crystal & space group & functional & calculated E$_g$ [eV] \\
\hline
LiKSe & No. 62 & GGA-PBEsol & 2.7 \\